First-principles data

At the r2SCAN+rVV10 level, glassy Zr₀.₅₄Y₀.₄₆O₁.₆₄N₀.₀₈₆ (remark: a learned potential made the glass) shows a minimum thermal conductivity at 300 K (Cahill-Pohl model) of 1.0 W/mK, a Cahill-Pohl minimum thermal conductivity at high temperature of 1.2 W/mK, a compressional wave velocity of 5.84 km/s and a transverse sound velocity vt of 3.02 km/s. At the r2SCAN level, melt-quenched amorphous Fe₃₆Co₃₄B₃₀ (remark: a learned potential made the glass; this method failed its lab check) shows a vibrational thermal conductivity at 300 K of 0.87 W/mK. At the r2SCAN+rVV10 level, amorphous Ge34Se50Te16 (remark: a learned potential made the glass; its conductivities tend to be high) shows a minimum thermal conductivity at 300 K (Cahill-Pohl model) of 0.27 W/mK, a Cahill-Pohl minimum thermal conductivity at high temperature of 0.27 W/mK, a compressional wave velocity of 2.30 km/s and a transverse sound velocity vt of 1.27 km/s. At the r2SCAN+rVV10 level, glassy Ga₁₁Te₈₉ (remark: a learned potential made the glass; this method failed its lab check; its conductivities tend to be low) shows a κAF at 300 K of 0.130 W/mK and a heat diffusivity at 300 K of 0.116 mm²/s.